crystal	symmetry	theory	result	experiment
Al₂GaAs₃	Cc	r²SCAN	formation energy from the elements -0.56 eV atom⁻¹	-
NbFeSr₂O₆	P2₁/c	r2SCAN+U and HSE06	low-frequency dielectric constant 46.4	SrFe0.5Nb0.5O3 (alloy): static permittivity = 45 (ceramic, microwave frequency)